First-principles data

Calculations on the (010) surface of SrPd2Al (Pmmn) (13.7 Å film) with DFT (LDA) (remark: doubtful) yield a DOS within ~0.2 eV of E_F of 0.406 states/eV per atom.
With hybrid DFT (HSE06), we obtain for Ti2Zr2Hf3N7 (C2/m, no. 12) a DOS within ~0.4 eV of E_F of 0.324 states/eV per atom.
With DFT (LDA), we obtain for Si substituting for Al (site 2 of 6) in AgCu3Al6 (P3m1) (1 in 18) (remark: doubtful: it includes the strain energy of another functional's geometry) a substitutional energy of 0.86 eV.
With r2SCAN+SOC, we obtain for the (001) Ti4HfN4 surface (I4/m, no. 87) (t_film = 8.4 Å) a workfunction of 2.77 eV.